According to HSE06-D3(BJ), the band of the O-H stretch of weakly hydrogen-bonded OH bonded to Si (the higher in wavenumber of 2 such; 2 modes per cell) at the reacting site before the step O-H* + SiMe3(NMe2) → O-SiMe3* + HNMe2 on hydroxylated α-cristobalite SiO$_{2}$(101) (single silanols, 4.9 OH/nm²) (A$_{cell}$ = 1.6 nm²) (remark: not checked against measurements) has an IR intensity per cell with the field normal to the surface of 11 km/mol.
According to r2SCAN+rVV10, the band of the Si-Cl stretch of Cl bonded to Si (one mode per cell) at the reacting site before the step Cl* + H* → HCl(g) (at the two atoms of one dimer (Si-Cl and C-H)) on otherwise clean Si(001)-(2×1) surface (A$_{cell}$ = 2.4 nm²) (remark: not checked against measurements) has an IR intensity per cell with the field normal to the surface of 33 km/mol.
According to rev-vdW-DF2, the band of the N-H stretch of weakly hydrogen-bonded NH bonded to Hf and Si (one mode per cell) at the reacting site after the step N-H* + Hf(NMe2)4 → N-Hf(NMe2)3* + HNMe2 on β-Si$_{3}$N$_{4}$(10$\bar{1}$0) surface terminated with 4.5 NH$_{2}$ and 4.5 NH per nm² (A$_{cell}$ = 1.3 nm²) (remark: not checked against measurements; the product may have lower forms) has an IR intensity per cell with the field normal to the surface of 0.7 km/mol.